Calculated properties

- Mn₄SnSb₃ [P6̄m2], neutral vacant Mn site (next to 2 Mn and 6 Sb), 32-atom host supercell: PBEsol+DMFT largest lasting moment of a d shell in the paramagnet 2.938 μB, largest instantaneous moment of a d shell 3.205 μB